With HSE06, we obtain for a missing C atom near the interface of SiO2 on the polar faces of 4H-SiC (interface 1: SiO2 on Si-face 4H-SiC(0001), depth in SiC: 1.3 Å, nearest neighbors of site: 4 Si) (remark: one site in one model; the defect moves or rebonds away from this site; includes a wider rearrangement of the stack; this method missed its lab check) an Et − Ev (+1/0), 4H-SiC of 1.55 eV, an EC − E(+1/0) for 4H-SiC of 1.58 eV, an E(+1/0) − EV, with EV of amorphous SiO2 of 3.72 eV and a depth of the (+1/0) defect level below the conduction band edge of amorphous SiO2 of 3.75 eV.